[DFT-r2SCAN] beta-Si₃N₄, Ti_Si–C_Si pair, overall spin moment 0 μB when the defect charge is 0, 1 μB when it is -1, metastable arrangement when it is 0 (remark: from an extrapolated curve; such barriers missed their lab check, and real ones can be far lower): height of the crossing point above the initial-state minimum in the configuration coordinate diagram, electron capture at q = 0 = 2.17 eV
[r2SCAN+rVV10] F/HfN(100) with 19.6 F atoms nm⁻² adsorbed on the originally clean surface, removal of one surface atom as HfF(g), in-plane supercell area: 0.81 nm2 (remark: not checked against measurements; a rebuilt layer, which a real surface needn't reach; an upper bound; the slab may be too thin): removal energy at the easiest site found, with any ligands taken from the surface = 7.83 eV
[rev-vdW-DF2] amorphous InGaZnO₄ surface with 6.9 OH groups per nm², band of the rock of CH3 bonded to N (mixed with the umbrella of CH3 bonded to Si; the highest in wavenumber of 4 such; one mode per cell) at the reacting site before the step O-H* + O-SiMe2(NMe2)* → (O)2SiMe2* + HNMe2 (earlier: SiMe2(NMe2)2 binds at O-H and loses NMe2 as HNMe2), slab model with a cell area of 1.2 nm² (remark: not checked against measurements; one small patch, and a learned potential made the glass): infrared intensity I_⊥ (per cell, field perpendicular to the surface plane) = 12 km/mol
[r2SCAN ΔSCF on r2SCAN+rVV10 geometries] fluorinated monoclinic HfO2(-111), with 18.3 F per nm², surface Hf atom (bonded to 3 O and 4 F, and to N of the adsorbate; 2.2 Å below the adsorbate-free surface's top heavy atom) beside intact adsorbed benzotriazole, coverage 0.76 per nm² (remark: its lab check passed, but had no case like this; the surface is metastable, as it has a lower form; its calibration, in a metal, may not carry over; a bond of the surface opens; less sure for a transition metal in a compound): binding energy E_b of the hafnium 4f7/2 level with respect to the vacuum level of the surface without adsorbates (calibrated to one measured line) = 24.52 eV
[LAK on r2SCAN geometries] amorphous ternary oxide containing indium and gallium in a mole ratio of 2 to 1, In atom (bonded to 5 O; 3.64 Å from the defect) at interstitial H (charge -1; as H on metal; nearest metals Ga at 1.7 Å, In at 1.9 Å, Ga at 3.0 Å, In at 3.2 Å and In at 3.4 Å) (remark: such values missed their lab check, which had only other elements; a learned potential made the glass; the structure isn't a minimum in HSE06; usually not the lowest form at this charge): ¹¹⁵In C_Q = 244 MHz
[r2SCAN+rVV10] AlN(101̄0) with all outermost Al and N atoms singly capped by F and H respectively, etch step *Al + *NH2 + HCl(g) → *Al-Cl + NH3(g) (HCl turning NH2 into NH3; once the site has reacted with 1 HCl), lateral cell size: 0.93 nm² (remark: includes the relief of any strain from the step before): Al-Cl distance in the product between the atoms that were meant to bond = 3.85 Å
[r2SCAN+rVV10//rev-vdW-DF2] the reaction SiH3SiH2SiH2* → SiH3SiH2* + SiH2* on Mo/Si-terminated tetragonal MoSi2(110) (remark: the same calculation in rev-vdW-DF2 missed its lab check; a bond is so stretched that an adsorbate may be little more than its pieces): E_TS − E_IS, with the adsorbed reactant as initial state = 0.55 eV
[DFT-HSE06] missing O atom near the interface of an Al₂O₃ film on In₀.₅Ga₀.₅As(110), 0.3 Å into the amorphous Al2O3 from interface 1, the upper (110) face of In0.5Ga0.5As against Al2O3, at a site bonded to 2 Al + 1 Ga, Fermi level at the VBM of In0.5Ga0.5As, against O2 molecules (remark: one site in one model; includes a wider rearrangement of the stack; the carrier is trapped on other atoms nearby; not converged with the cell's size; not checked against measurements): formation energy of the +1 charge state = 3.79 eV
[DFT-HSE06] monoclinic InAl7N8 (Cm, #8), bismuth substitutional on aluminum, an ordered alloy, on the 2a site with 4 N neighbours at a mean 1.91 Å (remark: a charge may not be stable): lowest stable charge state = -1 e
[r2SCAN+rVV10//rev-vdW-DF2] SiH₂CH₃/C54-TiSi₂(111) (Si termination, Ti precoverage 17.6 nm⁻²), periodic surface cell of 1.36 square nanometres (remark: the same calculation in rev-vdW-DF2 missed its lab check on clean surfaces; may include the slab's own magnetism; the program warned about an electronic state; an adsorbed state may be short-lived): formation energy (gas-phase references: CH₄, SiH₄, H₂) = -1.91 eV, ΔE_ads relative to the clean surface (positive = weaker adsorption) = -1.61 eV
[DFT-r2SCAN] Ni diffusing along the Σ11 (113)[11̄0] STGB of fcc Rh (remark: this method missed its lab check): Q ∥ [11̄0] (incl. any defect formation) = 2.46 eV, Q ∥ [332̄] (incl. any defect formation) = 3.11 eV, change in diffusion activation energy from bulk to boundary (direction of lowest activation energy) = -0.97 eV, Q_gb,min − Q_bulk + E_seg = -1.06 eV
[BEEF-vdW on rev-vdW-DF2 geometries] (001) face of bare monoclinic ZrO₂, ordered monolayer of the carboxylic acid C7H6O2 (R-COOH → RCOO* + H*, R = phenyl, H* on a surface anion) (remark: this kind of calculation missed its lab check; at one density or more, includes a rearrangement of the surface): grafting density σ with the lower energy per molecule (tested at 2.48 and 3.73) = 2.48 molecules/nm²